Simulation summary

When AlGaGe4Sb2 in I-4 is calculated with LDA, the V/N is 25 Å^3/atom.

When a Sr atom occupying a Ba lattice site in Ba2ZnSn in #225 (substituted fraction x = 1/16) is calculated with HSE06 (remark: doubtful), the theoretical electronic gap between occupied and empty levels is 0.197 eV.